Calculated properties

## Al₂GaAg₂ (R-3m)
r2SCAN meta-GGA results
ρλ product along the least favorable axis: 14.2 ×10⁻¹⁶ Ω m²